Calculated properties

At the HISS level, Rb$_2$CuAgZn$_2$Se$_4$ (C2/m) shows a bulk modulus of 20 GPa.